Calculated properties

B2 RuAl in Pm-3m by DFT (PBEsol) → DOS near EF (about ±0.2 eV) 0.773 states/eV per atom, mean carrier speed at the Fermi energy 5.696 10⁵ m/s
ZrTa4C5 in R-3m, rhombohedral, at a pressure of 10 GPa by DFT (PBEsol) → DOS near EF (about ±0.2 eV) 0.270 states/eV per atom
TiMoSi4 in F222, orthorhombic, +4.5% axial strain in the [001] direction by DFT (r2SCAN) → DOS near EF (about ±0.2 eV) 0.338 states/eV per atom
TiTaAgCu2 in I4mm, tetragonal by rev-vdW-DF2 → DOS near EF (about ±0.2 eV) 1.001 states/eV per atom
WRuO4 in Cmmm, orthorhombic, +2% (010) biaxial strain by rev-vdW-DF2 → DOS near EF (about ±0.2 eV) 0.495 states/eV per atom
Ti3AlB in Pm-3m, cubic, -2.4% axial strain in the [110] direction by revPBE → DOS near EF (about ±0.2 eV) 0.606 states/eV per atom
HfTi3Si4 in Pm, -4.5% biaxial strain in the (001) plane, other dimensions held by DFT-LDA → DOS near EF (about ±0.2 eV) 0.270 states/eV per atom, energy relative to the unstrained structure 81.70 meV per atom, half-trace of the in-plane stress tensor (compression negative) -21.80 GPa
ZrTa2HfN4 in Cmmm, orthorhombic, at a pressure of 3 GPa by DFT (PBEsol) → DOS near EF (about ±0.2 eV) 0.380 states/eV per atom
PdNi2Sn in Fm-3m, cubic by r2SCAN+rVV10 → DOS near EF (about ±0.2 eV) 0.558 states/eV per atom, mean carrier speed at the Fermi energy 6.051 10⁵ m/s
AgAsSe2 in R-3m by MS2 → DOS near EF (about ±0.2 eV) 0.110 states/eV per atom
Pb2CuMgO4 in P4/mmm, tetragonal by DFT (r2SCAN) → DOS near EF (about ±0.2 eV) 0.140 states/eV per atom
HS in F-43m, cubic by DFT (r2SCAN) → DOS near EF (about ±0.2 eV) 0.494 states/eV per atom, mean carrier speed at the Fermi energy 6.844 10⁵ m/s
HgCuC2O6 in R-3, rhombohedral by DFT (PBE) → DOS near EF (about ±0.2 eV) 0.457 states/eV per atom, spin polarisation in the vicinity of the Fermi level -99.56 %, maximum local spin moment 0.602 μB
PtNi3GeSi3 in Pm, monoclinic, +1.5% (001) biaxial strain by DFT (PBE) → DOS near EF (about ±0.2 eV) 0.285 states/eV per atom, energy relative to the unstrained structure 4.533 meV per atom, half-trace of the in-plane stress tensor (compression negative) 3.459 GPa
NbSi3C2Ge2 in P3m1, trigonal by DFT (PBE) → DOS near EF (about ±0.2 eV) 0.278 states/eV per atom
TiOs in Pm-3m, on the lattice of HfOs by DFT (r2SCAN) → DOS near EF (about ±0.2 eV) 0.168 states/eV per atom
CoPtFe2 in Pmmm by DFT (PBEsol) → DOS near EF (about ±0.2 eV) 1.083 states/eV per atom, mean carrier speed at the Fermi energy 2.882 10⁵ m/s, spin polarisation in the vicinity of the Fermi level -53.32 %, maximum local spin moment 2.654 μB, ħω_p (directional average) 5.899 eV, direction-averaged ρλ 6.939 10⁻¹⁶ Ω m²
FeTaP2Br2 in P-6m2, hexagonal by DFT (PBE) → DOS near EF (about ±0.2 eV) 0.522 states/eV per atom
HgZnSb in P4/nmm, tetragonal by DFT (r2SCAN) (remark: doubtful) → DOS near EF (about ±0.2 eV) 0.267 states/eV per atom
CoNiIn in P3m1, trigonal, +3% (0001) biaxial strain by DFT-LDA → DOS near EF (about ±0.2 eV) 1.226 states/eV per atom, spin polarisation in the vicinity of the Fermi level -52.42 %, maximum local spin moment 1.043 μB
MnP-type palladium monogermanide, [100]–[001] shear strain: +2.4% by DFT (PBE) → DOS near EF (about ±0.2 eV) 0.264 states/eV per atom, energy relative to the unstrained structure 2.309 meV per atom, shearing stress 1.829 GPa
Ge7C in P3m1, trigonal by DFT-LDA (remark: doubtful) → DOS near EF (about ±0.2 eV) 0.095 states/eV per atom
rocksalt indium monotelluride by LDA (VWN) → DOS near EF (about ±0.2 eV) 0.496 states/eV per atom, mean carrier speed at the Fermi energy 9.431 10⁵ m/s
Tb3Al in Pm-3m, cubic, +1% axial strain in the [111] direction by DFT (PBE) → DOS near EF (about ±0.2 eV) 4.226 states/eV per atom, mean carrier speed at the Fermi energy 0.771 10⁵ m/s, spin polarisation in the vicinity of the Fermi level -72.50 %, maximum local spin moment 5.739 μB, energy relative to the unstrained structure 0.723 meV per atom, uniaxial stress (tension positive) 0.818 GPa